Hf on In's site near the interface of amorphous HfO2 on amorphous In2O3, 3.0 Å into the amorphous In2O3 from interface 1, at a site bonded to 6 O by DFT-r2SCAN (remark: one site in one model; shallow levels aren't counted; includes a wider rearrangement of the stack) -> stable charge with the Fermi level at the VBM of amorphous In2O3 3 e, stable charge with the Fermi level at the CBM of amorphous In2O3 1 e